{"formula": "cubic BaLa2O4", "sg": "No. 227", "xc": "r2SCAN", "number of electrons in occupied 2p states per O atom": 4.9, "band center ε_2p − E_VBM of occupied O states [eV]": -0.95}